{"formula": "amorphous indium-gallium oxide (3:1 In:Ga)", "case": "O atom (bonded to 3 In; 2.55 Å from the defect) at an O vacancy holding one H (charge -1; as H on metal; the missing O was bonded to 4 In; nearest metals Ga at 1.6 Å, In at 2.2 Å, In at 2.3 Å, In at 2.6 Å and In at 3.7 Å)", "xc": "r2SCAN", "remark": "such values missed their lab check; a learned potential made the glass; it may ionize in a larger cell; metals trap two of the electrons, and in HSE06 such forms are almost never as stable as charge +1", "quadrupole coupling C_Q of ¹⁷O [MHz]": 4.82, "field-gradient asymmetry η": 0.81}